DFT results

Ba2ScGaO4F2 (I4/mmm, tetragonal) by SevenNet-l3i5 (machine-learned potential) -> bulk modulus B0 115 GPa
Li2SrGeS4 (I-42m, tetragonal) by GGA-PBEsol -> bulk modulus B0 45 GPa
hafnium zirconium nitride HfZr3N4 (Imm2, orthorhombic) by PET-OMat-S (machine-learned potential) -> bulk modulus B0 236 GPa
Cd2SeS (P-4m2, tetragonal) by PBE+D3 -> bulk modulus B0 55 GPa
Ge5STe4 (Cm, monoclinic) by GGA-PBEsol -> bulk modulus B0 45 GPa
Mg4Cd4S4TeSe3 (Imm2) by PET-OMAD-S (machine-learned potential) -> bulk modulus B0 50 GPa
Ag3Pt (Pm-3m) by rev-vdW-DF2 -> bulk modulus B0 130 GPa
Sn2CdZnO4 (P4/mmm) by MACE-MPA-0 (machine-learned potential) -> bulk modulus B0 103 GPa